According to hybrid DFT (HSE06), rhombohedral Hf₃Zr₂C₄N (R3m) has a calculated electronic band gap of 0.00 eV.
According to DFT (PBEsol), tetragonal gold indium sulfide (AuInS₂) (P4₂/m) (-0.5% isotropic strain within the (001) plane) (remark: doubtful: it relaxed to a cell whose proportions differ from the given one's by over 8%) has a calculated electronic band gap of 2.68 eV.
At the MACE-MPA-0 (machine-learned potential) level, rhombohedral In₈As₃Sb₅ (R3m) shows an atomic volume of 33.7 Å³ per atom.
According to DFT (PBEsol), orthorhombic cobalt boride (Co₃B₂) (Imma) has a volumetric mass density of 7.535 g/cc, a ⟨d_NN⟩ of 1.944 Å, an a-axis lattice constant of 2.534 Å, a b of 5.339 Å, a c-axis length of 12.93 Å and an average Co-site bond length (first coordination sphere) of 1.997 Å.